{"formula": "heterobilayer of parallel GaSe-type AlSe stacked on HfSe2 in the AbC AbbA configuration", "case": "site order bottom to top, uppercase = anion, coherently strained layers", "xc": "DFT (LDA)", "remark": "not checked against measurements", "valence band maximum relative to the vacuum above [eV]": -5.478, "conduction band minimum relative to the vacuum above [eV]": -5.153}
{"formula": "oxygen interstitial in low-density a-InGaZnO4 with a density of 5.53 g cm⁻³", "case": "at a site where it rests at charge 0 as a peroxide ion, with O bonded to Ga at 1.86 Å, and O bonded to Zn at 2.12 Å, Zn at 2.14 Å, In at 2.22 Å, Fermi level at the conduction band minimum, against ½O2", "xc": "DD-PBE0", "remark": "a learned potential made the glass; not checked against measurements, and a related check on crystals missed; a single hole may be bound too weakly; one site in one model", "formation energy (charge -1) [eV]": -0.53}
{"formula": "aqueous conversion of [Zr(C6H4NO2)(OH)(H2O)5]²⁺ (dodecahedral, singlet, ligand bound by 1 carboxyl O and 1 ring N) to [Zr(C6H4NO2)(OH)(H2O)4]²⁺ (pentagonal bipyramidal, singlet, ligand bound by 1 carboxyl O and 1 ring N)", "case": "balanced by liquid water; ligand, in any protonation state: picolinate", "xc": "LC-ωPBE-D3(BJ)/SMD//B3LYP-D4 with no outer waters", "remark": "not checked against measurements", "standard Gibbs energy change at 25 °C [kJ/mol]": -15.6}
{"formula": "polar orthorhombic (Pca21) Hf0.5Zr0.5O2 with Mg on 3.12% of the cation sites and Ta on 6.25% of the cation sites", "case": "stress-free, one quasi-random Zr15Hf14Ta2MgO64 cell, single domain, axis 1 the long one and 3 along the polarization as counted from fluorite", "xc": "DFT-r2SCAN", "remark": "not checked against measurements", "elastic constant C44 [GPa]": 89, "elastic constant C55 [GPa]": 84, "elastic constant C66 [GPa]": 123}
{"formula": "gaseous MgCl(NHtBu)", "case": "name: (tert-butylamido)chloromagnesium", "xc": "G0W0@ωB97X-D3(BJ)//ωB97X-D3(BJ)", "remark": "not checked against measurements", "binding energy of occupied level 2 (counted from the highest, with levels of like energy grouped) [eV]": 11.1, "binding energy of occupied level 3 (counted from the highest, with levels of like energy grouped) [eV]": 11.2, "binding energy of occupied level 4 (counted from the highest, with levels of like energy grouped) [eV]": 12.3, "binding energy of occupied level 5 (counted from the highest, with levels of like energy grouped) [eV]": 12.3, "binding energy of occupied level 6 (counted from the highest, with levels of like energy grouped) [eV]": 13.4, "binding energy of occupied level 7 (counted from the highest, with levels of like energy grouped) [eV]": 13.5}
{"formula": "fluorinated (001) surface of monoclinic HfO2 with a bridging F coverage of 7.6 nm⁻²", "case": "Hf atom (bonded to 3 N and 5 C, and to O and F of the surface) of intact adsorbed HfCp(NMe2)3, coverage = 0.95/nm2", "xc": "HSE06 ΔSCF on r2SCAN+rVV10 geometries", "remark": "its lab check passed, but had no case like this; one of several forms of this termination; the surface is metastable, as it has a lower form; less sure for a transition metal in a compound", "core-level Hf 4f7/2 binding-energy shift (relative to the substrate's own line) [eV]": -0.53}
{"formula": "ZrHfO4", "sg": "Pc", "case": "N-Al pair (N_O–Al_Zr), polar orthorhombic phase, Hf and Zr in alternate (001) planes, charge +1, spin 1/2, on the O site with 1 Hf and 2 Zr at a mean 2.11 Å, about C1 symmetry, nucleus: Hf with 7 O at 2.05 to 2.27 Å, 3.06 Å from the atom with the most spin", "xc": "DFT-HSE06", "remark": "the isotropic part lacks core polarization", "principal ¹⁷⁷Hf hyperfine value (smallest in size) [MHz]": 25.4, "principal ¹⁷⁷Hf hyperfine value (middle in size) [MHz]": 25.6, "principal ¹⁷⁷Hf hyperfine value (largest in size) [MHz]": 32.3}
{"formula": "Si–O bond rupture in the Si(OH)3-OSi(NH2)3 cluster model of silicon oxynitride on acid hydrolysis by H3O⁺ in aqueous medium", "case": "3 additional explicit H₂O, etchant at 1 mol L⁻¹, associative reaction path", "xc": "ωB97M-V/C-PCM//B3LYP-D4", "remark": "this method missed its lab check", "Gibbs energy barrier at 25 °C (largest rise from the reactants or any minimum reached first) [kJ/mol]": 104.1, "log10 of the Eyring rate per bond in s⁻¹ (25 °C, 1 mol/L of etchant)": -5.4}
{"formula": "gaseous AlMe2(OCH2CF3)", "case": "name: dimethyl(2,2,2-trifluoroethoxo)aluminium", "xc": "G0W0@ωB97X-D3(BJ)//ωB97X-D3(BJ)", "binding energy of occupied level 1 (counted from the highest, with levels of like energy grouped) [eV]": 10.4}
{"formula": "corundum (Al2O3)", "case": "Ca at the Al position (Ca_Al), charge 0, spin 1/2, about C1 symmetry, nucleus: Al with 6 O at 1.80 to 2.15 Å, 1.86 Å from the atom with the most spin", "xc": "DFT-HSE06", "quadrupole coupling eQVzz/h of ²⁷Al [MHz]": -6.51, "field-gradient asymmetry η": 0.77, "net spin on the atom (in its Voronoi cell) [electrons]": -0.007, "net s spin on the atom (in its PAW sphere) [electrons]": -0.003, "net p spin on the atom (in its PAW sphere) [electrons]": -0.004, "net d spin on the atom (in its PAW sphere) [electrons]": -0.001}
{"formula": "clean (100) facet of MgO", "case": "ordered monolayer of the alcohol C18H38O (R-OH → RO* + H*, R = octadecyl, H* on a surface anion), molecular coverage 4.55 nm⁻², 2 per periodic cell", "xc": "BEEF-vdW on rev-vdW-DF2 geometries", "remark": "not checked against measurements; protons moved, so the layer isn't quite the equation's product", "reaction energy per molecule (from the uncoated surface and the gas, negative if favourable) [eV]": -1.71}
{"formula": "Ni3Si", "sg": "Pm-3m", "case": "dissolved Cu, rich limits set by the pure elements or spontaneous vacancies, ignoring other compounds", "xc": "optB86b-vdW on r2SCAN geometries", "remark": "not checked against measurements", "equilibrium activation energy of diffusion as an interstitial, from its most stable site (Ni-rich) [eV]": 3.63, "equilibrium activation energy of diffusion as an interstitial, from its most stable site (Si-rich) [eV]": 4.22}